formula; symmetry; method; mean atomic volume [Å³ per atom]
Ni3Zn; Pm-3m; r²SCAN; 11.0